Computed values

MACE-MPA-0 (machine-learned potential) run on V3Ni2 (space group I4/mmm), (110) surface plane, slab thickness = 7.0 Å finished: surface energy = 2.58 J/m2
DFT (r2SCAN) run on Mn2Fe (space group C2/m), (100) surface plane, slab thickness = 4.3 Å (remark: doubtful: it includes the strain energy of another functional's geometry) finished: surface energy = 3.57 J/m2
r2SCAN+SOC run on ScTi4Rh5 (space group P4/mmm), (101) surface plane, slab thickness = 11.7 Å (remark: doubtful: it includes the strain energy of another functional's geometry) finished: surface energy = 2.18 J/m2
DFT-PBEsol run on Fe2CoAl (space group F-43m), (110) surface plane, slab thickness = 4.0 Å finished: surface energy = 2.50 J/m2